{"formula": "Al", "sg": "Fm-3m", "case": "cleavage fracture on (310) planes, stepped cut, 6.31 × 7.98 Å cell", "xc": "r²SCAN", "remark": "not checked against measurements", "work of cleavage into two relaxed surfaces with the energetically most favourable structure found at the r2SCAN level [J/m2]": 2.34}